Simulation summary

TiSi₂O₆ (space group C2, monoclinic), ε_biax = -1% in the (100) plane | DFT (PBEsol) | calculated lowest direct band-gap energy E_dir 4.326 eV
rock-salt ScS (space group Fm-3m), +1.5% biaxial strain in the (110) plane | DFT (PBEsol) | DOS near EF (about ±0.2 eV) 0.516 states/eV per atom | Fermi-surface average of vF 7.299 10⁵ m/s | energy difference ΔE with respect to the unstrained lattice 4.214 meV atom⁻¹ | mean in-plane stress (negative in compression) 2.773 GPa
VNiAg (space group Imm2, orthorhombic) | PET-OMat-S (machine-learned potential) (remark: without LO-TO splitting) | maximum zone-center phonon frequency (no LO-TO splitting) 249 cm-1
Pb2ZrSnO6 (space group I4mm) | DFT (PBEsol) | theoretical density 8.537 g/cm^3 | ⟨dNN⟩ 2.138 Å
ScGaAl₂N₄ (space group P4̄2m, tetragonal), +1.5% shear, axes [001] and [100] | DFT-LDA (remark: doubtful) | hole conductivity effective mass (directional harmonic mean) 2.408 m_0
LiLaBi2 (space group P4/nmm), +1.5% uniaxial strain along [110], other dimensions held | DFT (PBEsol) | uniaxial stress (+ tensile, − compressive) 1.344 GPa
Mg₂CrMoO₈ (space group I4̄m2, tetragonal) | r2SCAN meta-GGA (remark: doubtful) | theoretical density 3.792 g/cm^3 | ⟨dNN⟩ 1.769 Å | cell length a 6.683 Å | lattice constant c 6.365 Å | average nearest-neighbor distance at the 8-coordinate Mg site 2.298 Å
W₄Mo₃N₇ (space group P6̄m2, hexagonal), P6̄m2 chemical order, 21% hetero-pairs | r2SCAN meta-GGA | cell length a 2.862 Å | lattice constant c 20.18 Å | theoretical density 13.01 g/cm^3 | ⟨dNN⟩ 2.171 Å